Computed values

According to hybrid DFT (HSE06), BaIn2B2O7 (Cmcm) (on the lattice of BaGa2B2O7) has a theoretical lowest direct bandgap of 4.783 eV.